Mg1 Si1 Sr1 (Pnma)
functional: G0W0@r2SCAN (with r2SCAN's spin-orbit coupling added)
minimum vertical band gap from one-shot GW with spin-orbit coupling: 0.47 eV
computed E_g,dir − E_g (G0W0+SOC): 0.03 eV

Cd2 S1 Se1 (R3m)
functional: G0W0@r2SCAN (with r2SCAN's spin-orbit coupling added)
minimum vertical band gap from one-shot GW with spin-orbit coupling: 1.79 eV
computed E_g,dir − E_g (G0W0+SOC): 0.00 eV

O8 Sn1 Zr3 (P2)
functional: G0W0@r2SCAN (with r2SCAN's spin-orbit coupling added)
minimum vertical band gap from one-shot GW with spin-orbit coupling: 5.81 eV
computed E_g,dir − E_g (G0W0+SOC): 0.13 eV

Ga4 Ge1 Sb2 Te1 (I-42m)
functional: G0W0@r2SCAN (with r2SCAN's spin-orbit coupling added)
minimum vertical band gap from one-shot GW with spin-orbit coupling: 0.62 eV
computed E_g,dir − E_g (G0W0+SOC): 0.00 eV

Hg1 Mg2 Te3 (Cc)
functional: G0W0@r2SCAN (with r2SCAN's spin-orbit coupling added)
minimum vertical band gap from one-shot GW with spin-orbit coupling: 2.27 eV
computed E_g,dir − E_g (G0W0+SOC): 0.00 eV

Ba1 In4 Te7 (Pc)
functional: G0W0@r2SCAN (with r2SCAN's spin-orbit coupling added)
minimum vertical band gap from one-shot GW with spin-orbit coupling: 1.93 eV
computed E_g,dir − E_g (G0W0+SOC): 0.00 eV

O8 Sr2 Ti3 (Cmmm)
functional: G0W0@r2SCAN (with r2SCAN's spin-orbit coupling added)
minimum vertical band gap from one-shot GW with spin-orbit coupling: 3.50 eV
computed E_g,dir − E_g (G0W0+SOC): 0.30 eV

wurtzite-kesterite Ag2ZnSiS4
functional: G0W0@r2SCAN (with r2SCAN's spin-orbit coupling added)
minimum vertical band gap from one-shot GW with spin-orbit coupling: 3.19 eV
computed E_g,dir − E_g (G0W0+SOC): 0.10 eV

scheelite ZrGeO4
functional: G0W0@r2SCAN (with r2SCAN's spin-orbit coupling added)
minimum vertical band gap from one-shot GW with spin-orbit coupling: 6.54 eV
computed E_g,dir − E_g (G0W0+SOC): 0.15 eV

monoclinic wolframite ScNbO4
functional: G0W0@r2SCAN (with r2SCAN's spin-orbit coupling added)
minimum vertical band gap from one-shot GW with spin-orbit coupling: 5.52 eV
computed E_g,dir − E_g (G0W0+SOC): 0.04 eV

Ga2 Te3 (Cc)
functional: G0W0@r2SCAN (with r2SCAN's spin-orbit coupling added)
minimum vertical band gap from one-shot GW with spin-orbit coupling: 1.61 eV
computed E_g,dir − E_g (G0W0+SOC): 0.17 eV

Mg2CdTe3 (Cc)
functional: G0W0@r2SCAN (with r2SCAN's spin-orbit coupling added)
minimum vertical band gap from one-shot GW with spin-orbit coupling: 3.03 eV
computed E_g,dir − E_g (G0W0+SOC): 0.00 eV

Ag2CdSiTe2Se2 (C2)
functional: G0W0@r2SCAN (with r2SCAN's spin-orbit coupling added)
minimum vertical band gap from one-shot GW with spin-orbit coupling: 1.59 eV
computed E_g,dir − E_g (G0W0+SOC): 0.00 eV

SnO2 (P3121)
functional: G0W0@r2SCAN (with r2SCAN's spin-orbit coupling added)
minimum vertical band gap from one-shot GW with spin-orbit coupling: 4.59 eV
computed E_g,dir − E_g (G0W0+SOC): 0.00 eV

N3 P1 Zn2 (Cmc2_1)
functional: G0W0@r2SCAN (with r2SCAN's spin-orbit coupling added)
minimum vertical band gap from one-shot GW with spin-orbit coupling: 5.23 eV
computed E_g,dir − E_g (G0W0+SOC): 0.82 eV

Hg1 Li2 Se4 Sn1 (I-42m)
functional: G0W0@r2SCAN (with r2SCAN's spin-orbit coupling added)
minimum vertical band gap from one-shot GW with spin-orbit coupling: 2.03 eV
computed E_g,dir − E_g (G0W0+SOC): 0.00 eV